Formula	System	Functional	Remark	Result
a-HfO2 slab with 6.7 surface OH per nm²	reaction O-H* + GaMe3 → O-GaMe2* + CH4 (GaMe3 = trimethylgallium) at a full inhibitor layer of (dimethylamino)trimethylsilane (bound by SiMe3(NMe2) + H* → SiC3H9* + C2H7N; 2.5 per nm²), slab cell with a surface area of 1.19 nm²	r2SCAN+rVV10	not checked against measurements; one patch of a glass that a learned potential made	apparent activation energy relative to the separated reactants -0.20 eV; barrier height measured from the adsorbed state 0.60 eV; ΔETS = ETS(with inhibitor) − ETS(without inhibitor), best site on each surface 0.45 eV; ΔE_rxn (separated reactants → adsorbed products) -1.68 eV; reaction energy between isolated reactants and isolated products -1.63 eV
amorphous InGaZnO4 with 6.9 OH per nm²	reaction Ru(tmm)(CO)3 → Ru(tmm)(CO)2* + CO (Ru(tmm)(CO)3 = tricarbonyl(trimethylenemethane)ruthenium) at a full inhibitor layer of aniline (bound by aniline + OH* → C6H6N* + H2O; 4.3 per nm²), 1.16 nm² cell	HSE06-D3(BJ)//r2SCAN+rVV10	not checked against measurements; from a constrained structure, not a true saddle; its electronic state is in doubt; one patch of a glass that a learned potential made; the slab has a lower form	apparent activation energy relative to the separated reactants 4.45 eV; barrier height measured from the adsorbed state 5.01 eV; ΔETS = ETS(with inhibitor) − ETS(without inhibitor), best site on each surface 3.73 eV